Task: estimate the r²SCAN result for CrNi7 (Fm-3m, No. 225).
Answer: absorption of a small sphere in water (400 to 700 nm) 16 μm²/μm³ and absorption of a small sphere in water (700 to 1350 nm) 3.4 μm²/μm³

Task: estimate the r²SCAN result for Ag5S2F2 (C2/m, No. 12).
Answer: absorption of a small sphere in water (400 to 700 nm) 7.8 μm²/μm³ and absorption of a small sphere in water (700 to 1350 nm) 14 μm²/μm³

Q: What does r²SCAN give for Zr3O2 (R-3c, No. 167)?
A: The absorption of a small sphere in water (400 to 700 nm) is 15 μm²/μm³ and the absorption of a small sphere in water (700 to 1350 nm) is 4.0 μm²/μm³.

Q: What does r²SCAN give for PdAg4Au4 (I4/mmm, No. 139)?
A: The absorption of a small sphere in water (400 to 700 nm) is 30 μm²/μm³ and the absorption of a small sphere in water (700 to 1350 nm) is 2.8 μm²/μm³.

Task: estimate the r²SCAN result for MgAu10 (C2/m, No. 12).
Answer: absorption of a small sphere in water (400 to 700 nm) 30 μm²/μm³ and absorption of a small sphere in water (700 to 1350 nm) 1.2 μm²/μm³

Task: estimate the r²SCAN result for Sc2Zn3Al (P6_3/mmc, No. 194).
Answer: absorption of a small sphere in water (400 to 700 nm) 21 μm²/μm³ and absorption of a small sphere in water (700 to 1350 nm) 5.6 μm²/μm³

Task: estimate the r²SCAN result for YRuAl5 (P4/mmm, No. 123).
Answer: absorption of a small sphere in water (400 to 700 nm) 17 μm²/μm³ and absorption of a small sphere in water (700 to 1350 nm) 6.5 μm²/μm³

Task: estimate the r²SCAN result for Sr2Zn2SnSi (P-6m2, No. 187).
Answer: absorption of a small sphere in water (400 to 700 nm) 16 μm²/μm³ and absorption of a small sphere in water (700 to 1350 nm) 3.0 μm²/μm³